crystal & symmetry & system & theory & remark & result \\
\hline
tetragonal ZnBeTe2 & #115 & H interstitial & the study of a defect (r2SCAN, against HSE06's band edges) & - & ΔHf of the defect at EF = E_VBM + Eg/2 in its most favorable growth limit 1.82 eV \\
orthorhombic CaTiO3 & Pnma & - & r2SCAN & no self-trapped carrier was found & self-trapping energy of the electron polaron 0.00 eV \\